Relaxed structures from a DFT study of In on Si's site next to S on Si's site in Si (Fd-3m)

They can include metastable forms and reference structures, such as a clean host or a free molecule. Learned potentials proposed many of the starting structures, and made any amorphous part.

A periodic cell (InSSi254, charge +1), relaxed in HSE06:
256
Lattice="-10.8781 10.8781 10.8781 10.8781 -10.8781 10.8781 10.8781 10.8781 -10.8781" pbc="T T T"
Si 9.518 9.519 -9.519
Si 10.886 8.167 -8.161
Si 8.159 10.876 -8.158
Si 9.535 6.815 -6.796
Si 6.803 9.518 -6.795
Si 5.442 5.446 -5.434
Si 10.88 5.442 -5.438
Si 8.168 8.161 -5.431
Si 8.155 13.598 -5.441
Si 4.081 4.102 -4.057
Si 9.525 4.085 -4.074
Si 6.802 6.805 -4.075
Si 12.241 6.802 -4.081
Si 4.078 9.518 -4.079
Si 9.527 9.524 -4.069
Si 6.782 12.24 -4.096
Si 5.442 2.725 -2.712
Si 10.88 2.72 -2.717
Si 8.161 5.442 -2.717
Si 13.59 5.43 -2.728
Si 2.72 5.454 -2.705
Si 5.438 8.161 -2.717
Si 10.892 8.153 -2.705
Si 2.721 10.879 -2.72
Si 8.133 10.88 -2.742
Si 5.437 13.605 -2.729
Si 2.718 16.295 -2.694
Si 4.081 1.362 -1.358
Si 1.362 4.076 -1.363
Si 6.802 4.084 -1.354
Si 12.241 4.077 -1.356
Si 17.687 4.067 -1.37
Si 4.079 6.808 -1.35
Si 9.518 6.805 -1.354
Si 1.364 9.517 -1.361
Si 6.795 9.521 -1.361
Si 4.079 12.242 -1.364
Si 9.478 12.243 -1.398
Si 4.077 17.676 -1.356
Si 1.357 20.394 -1.358
Si 9.535 1.362 -1.343
Si 1.357 14.941 -1.343
Si 13.595 8.108 -0.051
Si -0.001 0 0
Si 5.44 0.004 0.001
Si 10.886 -0.002 0.008
Si 16.31 -0.002 0.007
Si 2.719 2.72 0
Si 8.168 2.727 0.002
Si 13.597 2.712 -0.001
Si 19.04 2.713 0
Si 0.006 5.435 0
Si 5.438 5.441 0.002
Si 16.322 5.414 -0.005
Si 10.892 5.453 -0.005
Si 2.721 8.165 0.007
Si 8.154 8.162 0.004
Si 0.007 10.879 -0.001
Si 5.438 10.882 -0.002
Si 10.821 10.896 -0.036
Si 2.722 13.59 0.008
Si 2.716 19.035 0.001
Si 4.075 -1.355 1.358
Si 9.518 -1.36 1.361
Si 14.953 -1.362 1.364
Si 1.357 1.362 1.358
Si 6.803 1.364 1.36
Si 12.24 1.357 1.365
Si 17.678 1.356 1.359
Si -1.357 4.076 1.355
Si 4.078 4.079 1.359
Si 9.527 4.089 1.366
Si 14.958 4.066 1.359
Si 1.364 6.798 1.359
Si 6.795 6.798 1.362
Si 12.242 6.808 1.399
Si -1.347 9.518 1.359
Si 4.081 9.523 1.364
Si 9.511 9.522 1.363
Si 1.362 12.235 1.366
Si 6.797 12.24 1.358
Si 4.079 14.957 1.361
Si 1.355 17.673 1.36
Si 5.432 -2.713 2.717
Si 10.877 -2.72 2.72
Si 16.319 -2.719 2.723
Si 2.716 0.003 2.717
Si 8.159 0.001 2.718
Si 13.594 -0.003 2.723
Si 0 2.719 2.721
Si 5.431 2.712 2.717
Si 10.877 2.717 2.72
Si 16.318 2.712 2.72
Si -2.711 5.43 2.727
Si 2.721 5.439 2.72
Si 8.133 5.417 2.721
Si 13.596 5.417 2.721
Si 10.821 8.122 2.738
Si 0.007 8.157 2.72
Si 5.438 8.157 2.723
Si -2.698 10.88 2.721
Si 2.722 10.881 2.723
Si 8.152 10.88 2.722
Si 0.002 13.599 2.72
Si 5.439 13.598 2.72
Si -2.697 16.343 2.721
Si 2.719 16.317 2.718
Si 14.959 -4.077 4.082
Si 1.362 -1.354 4.077
Si 6.8 -1.361 4.075
Si 12.235 -1.362 4.082
Si -1.363 1.361 4.078
Si 4.073 1.357 4.077
Si 9.515 1.358 4.081
Si 14.951 1.357 4.077
Si 1.358 4.082 4.078
Si 6.782 4.063 4.082
Si 12.228 4.072 4.089
Si 17.673 4.077 4.076
Si -1.358 6.802 4.076
Si 4.079 6.794 4.084
Si 9.478 6.761 4.085
Si 14.918 6.808 4.075
Si 1.362 9.524 4.077
Si 6.797 9.516 4.082
Si -1.353 12.247 4.089
Si 4.081 12.24 4.082
Si -4.042 14.997 4.085
Si 1.361 14.96 4.081
Si 12.138 9.377 4.179
Si 2.719 -2.721 5.432
Si 8.162 -2.72 5.433
Si 13.597 -2.72 5.44
Si -0.001 0.001 5.437
Si 5.44 0 5.432
Si 10.878 0.001 5.439
Si 16.309 -0.002 5.431
Si 2.718 2.721 5.437
Si 8.155 2.717 5.44
Si 13.597 2.717 5.44
Si -0.001 5.442 5.437
Si 5.437 5.429 5.447
Si 10.87 5.434 5.446
Si -2.734 8.153 5.425
Si 2.722 8.167 5.431
Si 8.151 8.155 5.445
Si 0.002 10.879 5.44
Si 5.439 10.878 5.44
Si -2.714 13.605 5.446
Si 2.718 13.597 5.439
Si 5.439 16.313 5.433
Si 13.579 8.122 5.496
Si -5.403 10.896 5.496
Si 10.855 10.863 5.462
Si 6.809 -4.089 6.786
Si 12.24 -4.083 6.796
Si 4.08 -1.361 6.786
Si 9.521 -1.364 6.796
Si 1.35 1.369 6.791
Si 6.795 1.356 6.797
Si 12.236 1.358 6.802
Si -1.365 4.085 6.792
Si 4.073 4.071 6.809
Si 9.513 4.073 6.804
Si 14.951 4.089 6.79
Si -4.086 6.805 6.799
Si 1.357 6.815 6.782
Si 6.793 6.795 6.804
Si 12.232 6.761 6.839
Si -6.802 9.522 6.806
Si -1.37 9.524 6.79
Si 4.079 9.519 6.799
Si 9.496 9.516 6.821
Si -4.042 12.243 6.839
Si 1.361 12.239 6.801
Si 6.802 12.236 6.796
Si 4.084 14.954 6.796
Si 5.444 -2.724 8.134
Si 2.718 0.002 8.137
Si 8.167 0.008 8.15
Si 2.718 5.465 8.136
Si -0.008 8.161 8.149
Si 8.164 -5.445 8.153
Si 10.884 -2.72 8.155
Si -0.008 2.727 8.153
Si 5.444 2.705 8.173
Si 10.877 2.717 8.162
Si -2.723 5.442 8.156
Si 8.155 5.436 8.162
Si -5.443 8.162 8.163
Si 5.437 8.16 8.161
Si 10.872 8.155 8.166
Si -8.161 10.88 8.165
Si -2.697 10.88 8.184
Si 2.719 10.876 8.158
Si 8.144 10.877 8.173
Si 5.439 13.591 8.155
Si 4.111 -4.106 9.492
Si 9.531 -4.089 9.508
Si 6.825 -1.391 9.492
Si 1.363 -1.321 9.527
Si 4.04 1.356 9.527
Si 9.52 1.356 9.522
Si -4.086 4.084 9.515
Si 1.354 4.119 9.48
Si 6.792 4.08 9.525
Si -1.365 6.805 9.515
Si 4.077 6.802 9.518
Si 9.513 6.795 9.524
Si -4.079 9.521 9.522
Si 1.355 9.518 9.514
Si 6.789 9.518 9.528
Si 4.08 12.234 9.517
Si 5.489 0.002 10.828
Si 2.701 2.777 10.842
Si 8.183 -2.724 10.873
Si -2.727 2.725 10.875
Si 8.144 2.705 10.873
Si -5.442 5.441 10.879
Si -0.006 5.446 10.875
Si 5.435 5.443 10.882
Si 10.87 5.429 10.88
Si -2.722 8.161 10.879
Si 2.716 8.159 10.877
Si 8.156 8.16 10.88
S 4.207 -1.488 12.11
Si 1.26 1.459 12.097
Si 6.825 -4.106 12.206
Si -1.382 4.102 12.236
Si 4.076 4.086 12.241
Si 9.508 4.071 12.244
Si -4.089 6.808 12.238
Si 1.357 6.801 12.236
Si 6.799 6.802 12.24
Si 6.79 1.356 12.277
Si 5.489 -2.77 13.6
Si -0.024 2.743 13.582
Si 5.475 2.777 13.616
Si 2.717 5.445 13.6
Si -2.735 5.454 13.597
In 2.634 0.085 13.683
Si 6.79 -1.321 14.954
Si -1.352 1.353 14.951
Si -4.076 4.076 14.955
Si 1.366 4.072 14.951
Si -6.798 6.798 14.953
Si -1.357 6.795 14.955
Si 4.22 1.459 15.057
Si 5.444 -5.425 16.303
Si -2.714 2.714 16.312
Si 2.735 2.743 16.341
Si 0.005 5.433 16.312
Si 1.366 1.353 17.669
Si -1.354 4.073 17.671
Si 0.005 2.714 19.031
Si -1.357 1.357 20.393

A periodic cell (InSSi254, net moment 1 μB), relaxed in HSE06:
256
Lattice="-10.8781 10.8781 10.8781 10.8781 -10.8781 10.8781 10.8781 10.8781 -10.8781" pbc="T T T"
Si 10.878 8.158 -8.16
Si 8.161 10.878 -8.159
Si 6.8 9.521 -6.801
Si 10.878 5.441 -5.441
Si 16.314 5.436 -5.437
Si 8.159 8.161 -5.441
Si 5.491 10.895 -5.399
Si 9.514 4.083 -4.084
Si 14.956 4.077 -4.075
Si 6.794 6.804 -4.084
Si 12.237 6.806 -4.086
Si 4.086 9.545 -4.08
Si 9.52 9.52 -4.078
Si 6.836 12.241 -4.041
Si 4.082 14.995 -4.041
Si 10.873 2.724 -2.725
Si 16.31 2.713 -2.71
Si 2.724 5.432 -2.712
Si 8.154 5.443 -2.724
Si 13.595 5.45 -2.73
Si 5.431 8.159 -2.725
Si 10.878 8.161 -2.721
Si 2.724 10.883 -2.708
Si 8.183 10.879 -2.695
Si 5.445 13.604 -2.713
Si 2.72 16.342 -2.695
Si 4.077 1.361 -1.362
Si 20.392 1.359 -1.357
Si 1.357 4.075 -1.356
Si 6.792 4.084 -1.365
Si 12.236 4.096 -1.376
Si 17.672 4.075 -1.355
Si 4.076 6.803 -1.36
Si 9.514 6.804 -1.363
Si 14.956 6.794 -1.357
Si 1.361 9.519 -1.356
Si 6.797 9.521 -1.36
Si 4.086 12.245 -1.353
Si 1.363 14.956 -1.361
Si 14.949 1.351 -1.347
Si 5.436 0.002 -0.002
Si 2.719 2.718 0.002
Si 8.152 2.726 -0.007
Si 13.576 2.733 -0.013
Si 19.027 2.713 0.007
Si -0.002 5.436 0.003
Si 5.435 5.443 -0.002
Si 10.873 5.445 -0.004
Si 16.31 5.43 0.007
Si 2.718 8.159 0.003
Si 8.155 8.161 -0.001
Si 0 10.877 0.003
Si 5.441 10.88 0.003
Si 2.721 13.6 0.003
Si 0.003 16.313 -0.001
Si 12.1 1.444 1.275
Si 4.078 -1.354 1.363
Si 9.519 -1.333 1.353
Si 1.357 1.36 1.359
Si 6.792 1.367 1.353
Si 17.664 1.351 1.368
Si 4.077 4.082 1.358
Si 9.48 4.117 1.356
Si 14.949 4.066 1.368
Si 1.358 6.799 1.361
Si 6.782 6.815 1.358
Si 12.236 6.799 1.358
Si -1.36 9.517 1.361
Si 4.075 9.524 1.36
Si 9.518 9.519 1.36
Si 1.365 12.234 1.36
Si 6.801 12.239 1.362
Si -1.344 14.941 1.358
Si 4.08 14.96 1.362
Si 1.36 17.676 1.36
Si -1.36 20.395 1.358
Si 5.436 -2.719 2.72
Si 2.717 0.001 2.718
Si 8.147 0.005 2.714
In 13.635 0.037 2.682
Si -0.002 2.72 2.719
Si 5.436 2.721 2.718
Si 16.33 2.733 2.741
Si 10.837 2.772 2.703
Si -2.709 5.45 2.722
Si 2.719 5.44 2.719
Si 13.598 5.442 2.719
Si 8.134 5.464 2.719
Si 0.004 8.163 2.721
Si 5.43 8.168 2.721
Si 10.878 8.159 2.719
Si -2.719 10.878 2.719
Si 2.721 10.88 2.722
Si 8.159 10.878 2.72
Si 0.009 13.589 2.721
Si 5.437 13.596 2.72
Si -2.695 16.293 2.719
Si 2.719 16.318 2.72
Si 4.078 -4.079 4.081
Si 1.358 -1.357 4.077
Si 6.795 -1.359 4.078
Si -1.36 1.361 4.081
Si 4.078 1.356 4.074
Si 9.52 1.366 4.052
Si -4.063 4.096 4.081
Si 1.359 4.079 4.078
Si 6.799 4.077 4.076
Si 12.24 4.081 4.077
Si -1.353 6.806 4.08
Si 4.079 6.798 4.079
Si 9.517 6.8 4.078
Si -4.08 9.518 4.078
Si 1.362 9.521 4.081
Si 6.798 9.52 4.08
Si -1.361 12.238 4.079
Si 4.079 12.238 4.081
Si 1.361 14.957 4.08
Si 6.795 14.953 4.082
Si -1.359 17.676 4.078
S 12.088 -1.509 4.229
Si 15.042 1.444 4.217
Si 16.308 -5.433 5.439
Si 2.718 -2.715 5.434
Si 8.15 -2.721 5.441
Si 0 0.001 5.439
Si 5.436 -0.001 5.438
Si -2.714 2.724 5.444
Si 2.718 2.711 5.43
Si 8.164 2.711 5.439
Si -5.435 5.445 5.444
Si 0.002 5.441 5.439
Si 5.44 5.435 5.436
Si 10.88 5.44 5.437
Si -2.718 8.161 5.439
Si 2.72 8.158 5.439
Si 8.16 8.159 5.437
Si -0.001 10.879 5.439
Si 5.439 10.879 5.44
Si -2.724 13.599 5.436
Si 2.72 13.598 5.44
Si 8.156 13.595 5.441
Si 13.645 -2.782 5.503
Si 10.815 0.046 5.502
Si 13.614 2.772 5.479
Si 9.514 -6.803 6.803
Si 6.794 -4.083 6.803
Si 12.226 -4.099 6.819
Si 4.078 -1.361 6.799
Si 9.498 -1.372 6.819
Si 1.36 1.36 6.799
Si 6.798 1.356 6.795
Si 12.265 1.366 6.797
Si -1.355 4.083 6.802
Si 4.08 4.063 6.783
Si 9.523 4.075 6.794
Si -4.076 6.804 6.802
Si 1.361 6.798 6.797
Si 6.802 6.795 6.794
Si 12.239 6.8 6.8
Si -6.799 9.519 6.799
Si -1.361 9.52 6.797
Si 4.081 9.517 6.798
Si 9.525 9.518 6.792
Si -4.096 12.239 6.783
Si 1.358 12.24 6.798
Si 6.796 12.237 6.803
Si 2.72 5.414 8.134
Si -2.745 10.879 8.134
Si 8.169 10.876 8.148
Si 10.876 -8.161 8.161
Si 8.155 -5.442 8.162
Si 5.436 -2.721 8.161
Si 10.876 -2.721 8.167
Si 2.719 0 8.158
Si 8.151 0.004 8.166
Si 0.003 2.721 8.162
Si 5.44 2.716 8.154
Si 10.878 2.711 8.153
Si -2.716 5.443 8.163
Si 8.162 5.435 8.154
Si -5.439 8.161 8.162
Si 0.002 8.161 8.158
Si 5.443 8.154 8.153
Si 10.88 8.159 8.157
Si -8.16 10.878 8.158
Si 2.72 10.878 8.156
Si -5.443 13.599 8.154
Si 9.514 -4.083 9.523
Si 1.361 -1.36 9.519
Si 6.794 -1.363 9.522
Si -1.344 1.361 9.535
Si 4.08 1.358 9.516
Si 9.522 1.356 9.518
Si -4.075 4.084 9.525
Si 1.362 4.08 9.52
Si 6.804 4.072 9.513
Si -6.798 6.815 9.534
Si -1.355 6.804 9.523
Si 4.082 6.761 9.48
Si 9.523 6.795 9.515
Si -9.519 9.52 9.519
Si -4.079 9.521 9.52
Si 1.362 9.521 9.516
Si 6.815 9.516 9.502
Si -1.398 12.241 9.48
Si 2.736 8.118 10.826
Si -0.041 10.895 10.826
Si 10.876 -10.878 10.877
Si 2.72 -2.721 10.878
Si 8.156 -2.721 10.881
Si 0.009 -0.001 10.887
Si 5.437 0 10.88
Si -2.716 2.721 10.882
Si 2.721 2.717 10.876
Si 8.162 2.716 10.877
Si -5.438 5.443 10.882
Si 0 5.445 10.887
Si 5.445 5.433 10.872
Si -8.16 8.168 10.887
Si -2.715 8.159 10.886
Si 8.164 8.154 10.874
Si 5.452 10.857 10.865
Si 9.514 -6.801 12.239
Si 6.796 -4.084 12.239
Si 4.079 -1.362 12.237
Si 1.365 1.359 12.241
Si 6.801 1.358 12.237
Si -1.356 4.079 12.241
Si 4.086 4.073 12.231
Si -4.08 6.803 12.241
Si 1.386 6.801 12.232
Si 6.836 6.761 12.235
Si 4.164 9.381 12.153
Si 5.439 -2.721 13.597
Si 2.721 -0.002 13.596
Si 0 2.717 13.599
Si 5.441 2.717 13.596
Si -2.727 5.432 13.593
Si 2.724 5.428 13.593
Si -0.064 8.096 13.55
Si 5.491 8.118 13.581
Si 4.085 6.801 14.931
Si 4.081 -4.079 14.959
Si 1.362 -1.361 14.955
Si -1.36 1.359 14.959
Si 4.075 1.359 14.952
Si 1.36 4.076 14.956
Si 6.797 4.08 14.954
Si -1.38 6.779 14.969
Si 2.72 -2.72 16.317
Si 0.004 -0.001 16.313
Si 5.43 -0.001 16.308
Si 2.718 2.717 16.317
Si -0.002 5.431 16.319
Si 1.358 1.359 17.677
Si 4.076 4.079 17.673

A periodic cell (InSSi254, charge +1), relaxed in DD-r2SCAN (8.5% exact exchange):
256
Lattice="-10.8755 10.8755 10.8755 10.8755 -10.8755 10.8755 10.8755 10.8755 -10.8755" pbc="T T T"
Si 9.516 9.517 -9.517
Si 10.883 8.164 -8.159
Si 8.157 10.873 -8.156
Si 9.532 6.813 -6.795
Si 6.801 9.516 -6.793
Si 5.441 5.444 -5.433
Si 10.878 5.44 -5.438
Si 8.166 8.158 -5.431
Si 8.154 13.594 -5.44
Si 4.08 4.1 -4.057
Si 9.522 4.083 -4.073
Si 6.801 6.803 -4.074
Si 12.238 6.8 -4.081
Si 4.077 9.515 -4.079
Si 9.524 9.522 -4.069
Si 6.781 12.237 -4.095
Si 5.441 2.724 -2.712
Si 10.878 2.719 -2.716
Si 8.159 5.44 -2.716
Si 13.587 5.428 -2.728
Si 2.72 5.452 -2.705
Si 5.436 8.158 -2.717
Si 10.889 8.15 -2.706
Si 2.72 10.876 -2.72
Si 8.131 10.877 -2.741
Si 5.436 13.601 -2.729
Si 2.717 16.291 -2.694
Si 4.08 1.361 -1.358
Si 1.362 4.075 -1.363
Si 6.801 4.083 -1.354
Si 12.238 4.075 -1.357
Si 17.682 4.066 -1.369
Si 4.079 6.806 -1.351
Si 9.515 6.803 -1.354
Si 1.363 9.515 -1.361
Si 6.793 9.518 -1.361
Si 4.078 12.239 -1.364
Si 9.477 12.24 -1.397
Si 4.076 17.671 -1.356
Si 1.357 20.389 -1.358
Si 9.532 1.361 -1.343
Si 1.357 14.937 -1.343
Si 13.59 8.105 -0.052
Si -0.001 0 0
Si 5.439 0.003 0.001
Si 10.883 -0.003 0.008
Si 16.307 -0.003 0.006
Si 2.719 2.719 0
Si 8.166 2.726 0.002
Si 13.594 2.711 -0.001
Si 19.036 2.712 -0.001
Si 0.006 5.434 -0.001
Si 5.436 5.44 0.002
Si 16.318 5.413 -0.005
Si 10.889 5.451 -0.006
Si 2.721 8.163 0.006
Si 8.152 8.16 0.003
Si 0.007 10.875 -0.001
Si 5.437 10.879 -0.002
Si 10.819 10.893 -0.036
Si 2.721 13.586 0.008
Si 8.149 13.599 -0.004
Si 2.715 19.03 0.001
Si 4.074 -1.356 1.358
Si 9.516 -1.36 1.36
Si 14.949 -1.362 1.363
Si 1.357 1.361 1.357
Si 6.801 1.363 1.359
Si 12.237 1.356 1.365
Si 17.674 1.355 1.358
Si -1.357 4.075 1.354
Si 4.077 4.078 1.359
Si 9.524 4.087 1.365
Si 14.954 4.065 1.358
Si 1.363 6.796 1.358
Si 6.793 6.796 1.362
Si 12.238 6.805 1.397
Si -1.347 9.515 1.358
Si 4.08 9.52 1.363
Si 9.509 9.519 1.362
Si 1.362 12.232 1.365
Si 6.795 12.237 1.357
Si 4.079 14.953 1.36
Si 1.355 17.668 1.359
Si 5.431 -2.713 2.716
Si 10.875 -2.72 2.719
Si 16.315 -2.719 2.722
Si 2.716 0.003 2.716
Si 8.157 0 2.717
Si 13.591 -0.003 2.722
Si 0 2.718 2.72
Si 5.43 2.711 2.716
Si 10.874 2.716 2.719
Si 16.314 2.711 2.719
Si -2.71 5.428 2.726
Si 2.72 5.437 2.719
Si 8.131 5.415 2.72
Si 13.593 5.416 2.72
Si 10.819 8.121 2.736
Si 0.007 8.155 2.719
Si 5.437 8.155 2.722
Si -2.698 10.877 2.72
Si 2.721 10.878 2.722
Si 8.151 10.877 2.721
Si 0.002 13.595 2.719
Si 5.438 13.595 2.719
Si -2.697 16.338 2.72
Si 2.718 16.312 2.717
Si 14.956 -4.077 4.08
Si 1.362 -1.354 4.075
Si 6.798 -1.361 4.074
Si 12.233 -1.362 4.08
Si -1.362 1.36 4.076
Si 4.073 1.357 4.075
Si 9.513 1.357 4.079
Si 14.948 1.356 4.076
Si 1.358 4.08 4.076
Si 6.781 4.061 4.08
Si 12.226 4.071 4.087
Si 17.669 4.075 4.074
Si -1.357 6.8 4.075
Si 4.078 6.793 4.082
Si 9.477 6.759 4.083
Si 14.916 6.805 4.074
Si 1.362 9.521 4.076
Si 6.795 9.514 4.08
Si -1.352 12.244 4.087
Si 4.08 12.237 4.08
Si -4.041 14.992 4.083
Si 1.361 14.956 4.079
Si 12.137 9.376 4.176
Si 2.718 -2.72 5.43
Si 8.16 -2.72 5.432
Si 13.594 -2.72 5.438
Si -0.001 0 5.435
Si 5.439 0 5.43
Si 10.876 0.001 5.437
Si 16.305 -0.003 5.43
Si 2.718 2.719 5.435
Si 8.154 2.716 5.438
Si 13.593 2.716 5.438
Si -0.001 5.44 5.435
Si 5.436 5.428 5.445
Si 10.868 5.432 5.445
Si -2.732 8.15 5.424
Si 2.721 8.164 5.43
Si 8.149 8.153 5.443
Si 0.002 10.876 5.438
Si 5.438 10.875 5.438
Si -2.713 13.601 5.445
Si 2.717 13.594 5.437
Si 5.438 16.309 5.432
Si 13.576 8.12 5.493
Si -5.402 10.893 5.493
Si 10.853 10.859 5.46
Si 6.807 -4.088 6.785
Si 12.237 -4.082 6.794
Si 4.079 -1.361 6.784
Si 9.519 -1.365 6.794
Si 1.35 1.368 6.79
Si 6.794 1.355 6.795
Si 12.234 1.357 6.799
Si -1.365 4.083 6.79
Si 4.072 4.07 6.807
Si 9.511 4.071 6.802
Si 14.947 4.087 6.789
Si -4.084 6.803 6.797
Si 1.357 6.813 6.781
Si 6.791 6.793 6.802
Si 12.23 6.759 6.836
Si -6.8 9.519 6.804
Si -1.369 9.522 6.789
Si 4.079 9.517 6.797
Si 9.494 9.514 6.819
Si -4.041 12.24 6.836
Si 1.361 12.236 6.799
Si 6.8 12.232 6.794
Si 4.083 14.95 6.794
Si 5.442 -2.724 8.132
Si 2.717 0.001 8.135
Si 8.165 0.007 8.147
Si 2.717 5.462 8.135
Si -0.008 8.158 8.147
Si 8.162 -5.444 8.151
Si 10.881 -2.72 8.153
Si -0.008 2.726 8.151
Si 5.443 2.705 8.17
Si 10.875 2.716 8.159
Si -2.722 5.44 8.154
Si 8.154 5.435 8.159
Si -5.441 8.16 8.161
Si 5.435 8.157 8.159
Si 10.87 8.153 8.163
Si -8.159 10.877 8.162
Si -2.697 10.877 8.182
Si 2.718 10.873 8.156
Si 8.142 10.874 8.171
Si 5.438 13.588 8.153
Si 4.108 -4.105 9.49
Si 9.528 -4.088 9.506
Si 6.823 -1.39 9.49
Si 1.363 -1.322 9.524
Si 4.04 1.355 9.524
Si 9.518 1.355 9.519
Si -4.084 4.083 9.512
Si 1.354 4.117 9.478
Si 6.791 4.078 9.522
Si -1.364 6.803 9.512
Si 4.076 6.8 9.515
Si 9.511 6.793 9.522
Si -4.077 9.518 9.519
Si 1.355 9.516 9.512
Si 6.788 9.515 9.525
Si 4.079 12.231 9.515
Si 5.489 0.004 10.824
Si 2.701 2.774 10.84
Si 8.181 -2.724 10.871
Si 8.143 2.705 10.87
Si -5.44 5.44 10.877
Si -0.005 5.444 10.872
Si 5.434 5.441 10.879
Si 10.868 5.428 10.877
Si -2.721 8.158 10.877
Si 2.715 8.157 10.874
Si 8.154 8.157 10.877
S 4.204 -1.486 12.109
Si 1.261 1.457 12.095
Si 6.823 -4.105 12.205
Si -1.381 4.1 12.233
Si 4.075 4.085 12.238
Si 9.506 4.07 12.241
Si -4.088 6.806 12.234
Si 1.357 6.799 12.233
Si 6.798 6.8 12.237
Si 6.788 1.355 12.273
Si 5.489 -2.771 13.599
Si -0.023 2.741 13.579
Si 5.473 2.774 13.612
Si 2.717 5.443 13.596
Si -2.733 5.452 13.593
In 2.631 0.087 13.682
Si 6.788 -1.322 14.95
Si -1.352 1.352 14.947
Si 1.366 4.07 14.947
Si -6.796 6.796 14.95
Si -4.075 4.075 14.951
Si -1.357 6.793 14.951
Si 4.218 1.457 15.052
Si 5.443 -5.425 16.299
Si -2.713 2.713 16.308
Si 2.734 2.741 16.336
Si 0.005 5.431 16.308
Si 1.366 1.352 17.665
Si -1.353 4.072 17.666
Si 0.005 2.713 19.026
Si -1.357 1.357 20.388
